Crystal; Symmetry; Method; Incompressibility [GPa]
Sm-Mg-Co compound Sm4Mg3Co2; P2/m; DFT-r2SCAN; 44
Nb3N2 (niobium nitride); R-3c; DFT-r2SCAN; 287